DFT results

We ran r²SCAN on copper osmium oxide (CuOsO4) (space group I4_1md, tetragonal) (remark: the magnetic order is undecided) and found that its largest atomic moment is 0.24 μB, its magnetisation is 0.01 T, its size of the spin polarisation at Fermi level is 3 % and its lead of parallel spins over the best other order is 0.0 meV per magnetic atom.
When Ge2NbN4 (space group P6_3/mmc, hexagonal) is calculated with r²SCAN (remark: the magnetic order is undecided), the largest atomic moment is 0.38 μB, the magnetisation is 0.13 T, the size of the spin polarisation at Fermi level is 68 % and the lead of parallel spins over the best other order is 1 meV per magnetic atom.
We ran r2SCAN+U on Ag3V2O8 (space group P-1) (remark: the magnetic order is undecided) and found that its largest atomic moment is 0.24 μB, its magnetisation is 0.06 T, its size of the spin polarisation at Fermi level is 89 % and its lead of parallel spins over the best other order is 2 meV per magnetic atom.
We ran r2SCAN+rVV10 on Sr2La2Bi3 intermetallic (space group I2_13, cubic) and found that its largest atomic moment is 0.23 μB, its magnetisation is 0.05 T, its size of the spin polarisation at Fermi level is 96 % and its lead of parallel spins over the best other order is 8 meV per magnetic atom.